formula, system, functional, remark, "shortest hafnium–hydrogen distance, from the molecule to an inhibitor [Å]", height of the precursor Hf atom above the topmost heavy atom of the undisturbed layer [Å], net Bader charge of the adsorbed molecule [e]
clean Ru(0001) surface, "tetrakis(dimethylamido)hafnium adsorbed on a full inhibitor layer of HCOOH (bound by HCOOH → CHO2* + ½ H2; 7.6 per nm²), less one molecule per cell,, A = 1.57 nm² per cell", r2SCAN+rVV10, -, 2.88, 3.7, 0.05
amorphous HfO₂ with 6.7 OH/nm², "HfCl4 adsorbed on a full inhibitor layer of 2,2,6,6-tetramethyl-3,5-heptanedione (enol) (bound by Hthd + OH* → C11H19O2* + H2O; 1.7 per nm²), A = 1.19 nm² per cell", r2SCAN+rVV10, one patch of a glass that a learned potential made, 3.09, -0.1, 0.00
clean W(110) surface, "(cyclopentadienyl)tris(dimethylamido)hafnium adsorbed on a full inhibitor layer of trimethylamine (bound by NMe3 → C3H8N* + ½ H2; 3.4 per nm²), A = 1.48 nm² per cell", r2SCAN+rVV10, -, 3.38, 3.6, -0.02